Calculated properties

polar orthorhombic (Pca21) Hf0.5Zr0.5O2 with Na on 6.25% of the cation sites and compensating vacancies on 4.69% of the O sites, zero stress, one Hf15Zr15Na2O61 SQS supercell, coherent switching path through the t-phase / r²SCAN+rVV10 (remark: not checked against measurements; the tetragonal structure is distorted; the reversed state isn't stable) / barrier height to the tetragonal (t) phase 5.2 meV per formula unit
CH3CHOH on Mo(110) with preadsorbed ethylbenzene (1.7 molecules/nm²), 1.75 nm² cell, PhEt: ethylbenzene / rev-vdW-DF2 (remark: the search may have missed a lower arrangement of the layer) / intramolecular O–H bond length of the adsorbed species 0.98 angstrom
bare Ni(111), surface Ni atom (bonded to 9 Ni, and to O of the adsorbate; level with the adsorbate-free surface's top heavy atom; one of 3 alike) beside reacted MoO2Cl2 (split into ClMoO2 (on Ni) and Cl (on Ni)), coverage 1.20 per nm² / r²SCAN on r²SCAN+rVV10 geometries (remark: other products may be lower) / Bader charge on Ni in the ground state 0.12 e / Bader charge on core-ionised Ni, counting the hole's positive charge 0.26 e / local spin moment ms(Ni) in the ground state 0.68 μ_B / local spin moment of Ni in the presence of the core hole -0.04 μ_B / initial-state ΔBE(Ni 2p3/2) range across like atoms (max − min) 0.13 eV
gaseous TaI2, name: tantalum diiodide / binary-encounter-Bethe (BEB) theory on G0W0 levels//ωB97X-D3(BJ) (remark: not checked against measurements; a ground state's spin is unsure) / 8 eV total electron ionisation (EI) cross-section 0.0492 Å² / 10 eV total electron ionisation (EI) cross-section 0.629 Å² / 12 eV total electron ionisation (EI) cross-section 2.68 Å² / 15 eV total electron ionisation (EI) cross-section 6.25 Å² / 20 eV total electron ionisation (EI) cross-section 10.5 Å² / 30 eV total electron ionisation (EI) cross-section 15.0 Å²
Cu replacing In near the interface of an amorphous HfO2 layer on amorphous In2O3, distance from interface 1 into the amorphous In2O3: 3.2 Å / HSE06 hybrid DFT (remark: one site in one model; a metastable level; the glass itself may hold the carrier; includes a wider rearrangement of the stack) / defect level (0/-1) above EV of a-In2O3 1.42 eV
gas-phase ligand exchange Ir(acac)(cod) + SiH(CH3)3 → IrH(cod) + Si(CH3)3(OC(CH3)(CHC(CH3)(O))), acac: acetylacetonate, cod: 1,5-cyclooctadiene / ωB97M-V//ωB97X-D3(BJ) (remark: not checked against measurements; one step's saddle wasn't found in DFT) / ΔHTS (298 K, singlet, step 2 of 2, vs. separated reactants) 87.4 kJ mol⁻¹
amorphous In-Ga-Zn-O (In:Ga:Zn = 3:1:2), O atom (bonded to 2 In and 1 Ga; 3.81 Å from the defect) at interstitial H (charge -1; as a hydroxyl; nearest metals Ga at 2.4 Å, Ga at 2.5 Å, In at 2.6 Å, In at 2.7 Å and Zn at 3.2 Å) / LAK on r²SCAN geometries (remark: such values missed their lab check; a learned potential made the glass; it may ionize in a larger cell; metals trap two of the electrons, and in HSE06 such forms are almost never as stable as charge +1) / nuclear quadrupole coupling constant C_Q of ¹⁷O 3.71 MHz
the reaction SiHCl3* → SiHCl2* + Cl* on Si-terminated C54-TiSi2(111) precovered with 13.2 F per nm², 1.36 nm² cell / rev-vdW-DF2 (remark: this method missed its lab check on clean surfaces' barriers; the surface itself rearranges; counts from the reactant's rearranged layer; the search may have missed a lower arrangement of the layer; may include a further rebuilding of the surface; the layer is metastable; further bonds break past the saddle) / ETS − E(gas-phase reactant) 2.28 eV / transition-state energy relative to that on the clean surface, both referenced to the gas phase 2.04 eV
MgO (Fm-3m), interstitial O, net spin 1 μB at charge -1 and 0 μB at charge -2 / DD-r²SCAN (remark: one charge is never the lowest (negative U)) / ε(-2/-1) − Ev 5.87 eV / Ec − ε(-2/-1) 2.76 eV
W (wolfram) (Im-3m), randomly placed Mg atoms on W sites, defect-to-lattice-site ratio 12.0:100 / DFT (PBEsol) / crystallographic density Dx 17.5 g cm⁻³ / volume change relative to the perfect crystal with the same number of lattice sites (uncertainty at least 0.5 percentage points) 0.7 %
2H-aluminium nitride, Sc–N defect pair (Sc_Al–N_i), charge +1, spin 1, about Cs symmetry, nucleus: Sc with 6 N at 2.02 to 2.55 Å, part of the defect, 2.14 Å from the atom with the most spin / r²SCAN on HSE06 geometries / net spin within the atom's Voronoi cell 0.060 electrons
an Al vacancy near the interface of pseudomorphic Al0.5Ga0.5N on GaN(0001), 3.5 Å into the Al0.5Ga0.5N from interface 2, the N face, (000-1), of GaN against Al0.5Ga0.5N, at a site bonded to 4 N, Fermi level at the VBM of GaN, against fcc Al / HSE06 hybrid DFT (remark: one site in one model; the defect moves or rebonds away from this site; a hybrid's energy for a metal is a doubtful reference; not checked against measurements) / formation energy of the +2 charge state 8.52 eV
clean Pt(111), C atom (bonded to H and 2 C, and to Pt of the surface; one of 3 alike) of intact adsorbed pyridine, 0.94 nm⁻² coverage / RPBE ΔSCF on r²SCAN+rVV10 geometries (remark: not checked against measurements) / core-level C 1s binding-energy shift (relative to C bonded to H and 2 C in gaseous pyridine, a mean over 3 such atoms, after adding the adsorbate-free surface's work function) -0.84 eV
clean Ru(0001), band of the bend of CH bonded to two C and Co (mixed with the C-C stretch of CH bonded to two C and Co; the 4th highest in wavenumber of 6 such; 2 modes per cell) at the reacting site after the step CoCp(CO)2 → Co(C5H5)(CO)* + CO*, cell area 1.0 nm² / r²SCAN+rVV10 (remark: not checked against measurements; the product may have lower forms) / IR intensity per cell from the dynamic dipole normal to the surface 0.6 km/mol
diamond cubic Si (Fd-3m), Sb on Si's site next to interstitial Si, net spin 1 μB at charge 0 and 0 μB at charge -1 / HSE06 hybrid DFT (remark: it has rearranged away from the named sites) / configuration-coordinate difference ΔQ between the q = 0 and q = -1 equilibrium geometries 0.97 amu^½ Å / ΔR_max between charge states 0 and -1 0.07 angstrom
N dopant at the O site of amorphous Ga-Zn-O with cation ratio Ga:Zn = 1:1, O site originally coordinated by two Ga at 1.85 and 1.89 Å and one Zn at 1.97 Å / HSE06 (relaxed in HSE06) (remark: a learned potential made the glass; not checked against measurements, and a related check on crystals missed; the RPA puts such levels lower in energy; one site in one model; includes a lasting rearrangement of the glass) / Ec − ε(-1/+1) 1.68 eV
ordered PbZr0.5Ti0.5O3 (R3m), Co at the Ti position (Co_Ti), dopant-favourable growth limit, (Δμ_Co, Δμ_Ti) = (-1.77, -8.05) eV with respect to the elements / r²SCAN with HSE06 band edges (remark: not converged with the cell's size; not checked against measurements) / defect formation energy at the valence band maximum (q = +4) -0.33 eV
wurtzite-type Zn0.67Mg0.33O(0001) capacitor with Al-terminated IrAl(001) electrodes at zero bias, thickness 8 cation planes, zigzag-chain ordered alloy (minority cation), CsCl-type IrAl electrodes strained to the film's lattice, monodomain / r²SCAN+rVV10 (remark: not checked against measurements) / mean out-of-plane polar cation–anion off-centring in the bulk material 0.61 angstrom
bare p(2x2) Ge(100) slab with buckled Ge–Ge dimers, band of the umbrella of CH3 bonded to N (mixed with the antisymmetric deformation of CH3 bonded to N; 8 modes per cell) at the reacting site after the step Hf(NMe2)4 → Hf(NMe2)3* + NMe2*, cell area 1.3 nm² / r²SCAN+rVV10 (remark: the product may have lower forms) / intensity-weighted mean harmonic frequency 1423 cm⁻¹ / harmonic wavenumber after deuteration (H → D) 1064 cm⁻¹
amorphous In-Ga-Zn-O (In:Ga:Zn = 2:1:3), O atom (bonded to 2 In and 2 Zn; 2.38 Å from the defect) at an O vacancy holding two H (charge 0; as two H on metals; the missing O was bonded to 4 In; nearest metals In at 2.2 Å, In at 2.3 Å, In at 2.4 Å, In at 2.8 Å and Zn at 3.0 Å) / LAK on r²SCAN geometries (remark: such values missed their lab check; a learned potential made the glass) / nuclear quadrupole coupling constant C_Q of ¹⁷O 2.28 MHz
Q³ α-cristobalite SiO2(101) surface (4.9 SiOH nm⁻²), band of the rock of CH3 bonded to C (the lower in wavenumber of 2 such; 2 modes per cell) at the reacting site after the step O-H* + Hf(MeCp)2Me(OMe) → O-Hf(MeCp)2Me* + MeOH, cell area 1.6 nm² / DFT (PBEsol) (remark: such values missed their lab check in r2SCAN+rVV10; the product may have lower forms) / intensity-weighted mean harmonic frequency 949 cm⁻¹
Ta–N bond cleavage in TaO(OH)2-NHTaO(OH)2 (a cluster model of the oxidized tantalum nitride surface) by F⁻ in aqueous solution, 3 extra explicit H2O, [etchant] = 1 M, incoming ligand coordinates to the metal first / ωB97M-V/SMD//B3LYP-D4 (remark: this method missed its lab check; includes the metal's uptake of water; the metal may hold too few waters; forms with a further bridge, which can be much lower, were left out) / reactant complex (RC) electronic energy relative to infinitely separated reactants -199.9 kJ mol⁻¹ / electronic energy change from the separated reactants to the first transition state (forming the Ta-F bond) -191.0 kJ mol⁻¹
amorphous In-Ga-Zn-O (In:Ga:Zn = 1:4:1), O atom (bonded to 2 Ga and 1 Zn; 2.95 Å from the defect) at interstitial H (charge -1; as H on metal; nearest metals Ga at 1.7 Å, Zn at 1.9 Å, Zn at 2.6 Å, Ga at 3.1 Å and Ga at 3.3 Å) / HSE06 on r²SCAN geometries (remark: such values missed their lab check; a learned potential made the glass; usually not the lowest form at this charge) / nuclear quadrupole coupling constant C_Q of ¹⁷O 4.71 MHz
wet-etch reaction in which liquid water breaks the Si-Si bond of silicon modeled as a SiH2(SiH3)-SiH3 cluster, microsolvated by 6 additional waters, in pure water, direct adduct-free channel / PBE0-D3(BJ)/SMD//B3LYP-D4 (remark: this method missed its lab check) / overall free-energy barrier ΔG‡ (25 °C, largest climb from the reactants or any earlier minimum) 114.8 kJ mol⁻¹ / decadic logarithm of the Eyring–Polanyi rate per bond in s⁻¹ at 25 °C in neat water -7.3